Simulation summary

reaction Ru(cymene)* + O* → Ru* + cyclo[C(CH(CH3)2)CHCHC(CH3)(O)CHCH]* on Ru(10-15), cymene: p-cymene by harmonic transition-state theory on RPBE//rev-vdW-DF2 (remark: an adsorbate's ring lies on the surface, and has nearly left its metal; only an estimate, as no saddle converged) => log10 of the forward rate constant in site⁻¹ s⁻¹ at 200 °C and unit coverages -21.9, log10 of the forward rate constant in site⁻¹ s⁻¹ at 300 °C and unit coverages -15.9, log10 of the forward rate constant in site⁻¹ s⁻¹ at 400 °C and unit coverages -11.7